According to DFT (PBEsol), Cr2Cu4Al5In3 (space group C2) has an average distance from the Cr site to its 10 nearest neighbors of 2.698 Å.